Calculated properties

| compound | space group | case | lab value | functional | result |
|---|---|---|---|---|---|
| CoRu34O2 | P-3m1 | - | - | r2SCAN meta-GGA | density 12.09 g/cm³; energy above competing phases 17 meV/atom; cohesive energy 6.17 eV/atom; states at Fermi level 0.72 per eV per atom |
| Th2Fe2In | I4/mmm | - | - | r2SCAN meta-GGA | density 9.78 g/cm³; cohesive energy 4.62 eV/atom; states at Fermi level 0.825 per eV per atom |
| Ni3IrO5 | C2/m | - | - | r2SCAN+U | density 8.07 g/cm³; energy above competing phases 155 meV/atom |
| SrY3HfN5 | C2/m | - | - | r2SCAN meta-GGA | density 6.89 g/cm³; energy above competing phases 28 meV/atom; cohesive energy 6.24 eV/atom |
| Fe2RuO6 | P42/mnm | - | - | r2SCAN+U | density 5.47 g/cm³; energy above competing phases 38 meV/atom; states at Fermi level 0.20 per eV per atom |
| V2SiSe5 | P1 | - | - | r2SCAN+rVV10 | density 4.67 g/cm³; energy above competing phases 45 meV/atom; cohesive energy 4.30 eV/atom; states at Fermi level 0.19 per eV per atom |
| K4CdAsP | Cm | - | - | r2SCAN meta-GGA | density 2.64 g/cm³; cohesive energy 1.99 eV/atom |
| CaY2ZrO6 | R3 | - | - | r2SCAN meta-GGA | density 4.82 g/cm³; cohesive energy 6.99 eV/atom |
| TiGe5 | I4/mcm | - | - | r2SCAN meta-GGA | density 6.12 g/cm³; energy above competing phases 265 meV/atom; cohesive energy 3.97 eV/atom; states at Fermi level 0.48 per eV per atom |
| Li2MnS2 | I4/mmm | - | - | r2SCAN+rVV10 | density 1.75 g/cm³; energy above competing phases 348 meV/atom; cohesive energy 3.57 eV/atom |
| scrutinyite-type SnO2 | - | - | SnO2 (P42/mnm): cohesive energy = 4.76 eV per atom (heats of formation); SnO2 (cassiterite, P42/mnm): density = 6.99 g/cm³ (gem-quality mineral) | r2SCAN+rVV10 | density 7.08 g/cm³; cohesive energy 4.99 eV/atom |
| V3Cr5Ag2 | P4mm | - | - | r2SCAN meta-GGA | density 7.38 g/cm³; energy above competing phases 103 meV/atom; cohesive energy 3.62 eV/atom; states at Fermi level 0.54 per eV per atom |
| Y2Mn3Si | R-3m | - | - | r2SCAN meta-GGA | density 5.37 g/cm³; energy above competing phases 107 meV/atom; cohesive energy 4.06 eV/atom; states at Fermi level 0.61 per eV per atom |
| Cu3GaO6 | C2/m | - | - | r2SCAN meta-GGA | density 5.81 g/cm³; energy above competing phases 151 meV/atom; cohesive energy 4.00 eV/atom |
| Na3Cu3O4 | P-1 | - | - | r2SCAN+U | density 4.39 g/cm³; energy above competing phases 27 meV/atom |
| Ni2TiSiO6 | P21/c | - | - | r2SCAN+U | density 4.59 g/cm³; energy above competing phases 58 meV/atom |
| Mo5Si6O27 | P-1 | - | - | r2SCAN+rVV10 | density 3.20 g/cm³; energy above competing phases 53 meV/atom; cohesive energy 6.07 eV/atom |
| La2Co4Cu5Ag | Pmmm | - | - | r2SCAN meta-GGA | density 8.31 g/cm³; cohesive energy 4.11 eV/atom; states at Fermi level 0.469 per eV per atom |
| LaZnO2 | C2/m | - | - | r2SCAN meta-GGA | density 5.75 g/cm³; energy above competing phases 65 meV/atom; cohesive energy 5.42 eV/atom |
| B2SeS2 | C2/c | - | - | r2SCAN+rVV10 | density 3.29 g/cm³; energy above competing phases -11 meV/atom; cohesive energy 4.69 eV/atom |
| Pa2CrSi2 | Pbam | - | - | r2SCAN meta-GGA | density 9.86 g/cm³; energy above competing phases 17 meV/atom; cohesive energy 5.51 eV/atom; states at Fermi level 1.03 per eV per atom |
| ZrFeSn2 | Pmma | - | - | r2SCAN meta-GGA | density 7.87 g/cm³; energy above competing phases 23 meV/atom; cohesive energy 4.52 eV/atom; states at Fermi level 0.38 per eV per atom |
| Tl2CaO2 | P-3m1 | no spin | - | r2SCAN meta-GGA | density 8.16 g/cm³; cohesive energy 4.09 eV/atom |
| ZnCoS2 | I-42d | - | - | r2SCAN+rVV10 | density 4.21 g/cm³; cohesive energy 3.92 eV/atom |
| MgMn3CoNi3 | P4/nmm | - | - | r2SCAN meta-GGA | density 7.11 g/cm³; energy above competing phases 21 meV/atom; cohesive energy 3.99 eV/atom; states at Fermi level 0.17 per eV per atom |
| Cd5Se4S | P3m1 | - | - | r2SCAN+rVV10 | density 5.45 g/cm³; energy above competing phases 5 meV/atom; cohesive energy 2.79 eV/atom |
| Zn3Be2O5 | Pmmm | - | - | r2SCAN meta-GGA | density 5.07 g/cm³; energy above competing phases 206 meV/atom; cohesive energy 4.59 eV/atom |
| GaHfN2 | P-3m1 | - | - | r2SCAN meta-GGA | density 8.18 g/cm³; energy above competing phases 206 meV/atom; cohesive energy 5.80 eV/atom |
| Zn2PdIrS5 | Pm | - | - | r2SCAN+rVV10 | density 6.00 g/cm³; energy above competing phases 84 meV/atom; cohesive energy 4.05 eV/atom; states at Fermi level 0.06 per eV per atom |
| Mn3Ni24Ge5 | Pm-3m | - | - | r2SCAN meta-GGA | density 9.05 g/cm³; energy above competing phases 26 meV/atom; cohesive energy 4.60 eV/atom; states at Fermi level 0.60 per eV per atom |
| Ti2TaC | C2/m | - | - | r2SCAN meta-GGA | density 8.28 g/cm³; energy above competing phases 48 meV/atom; cohesive energy 6.75 eV/atom; states at Fermi level 0.67 per eV per atom |
| MnPtSi2 | P21/m | - | - | DFT (PBEsol) | density 9.63 g/cm³; states at Fermi level 0.49 per eV per atom |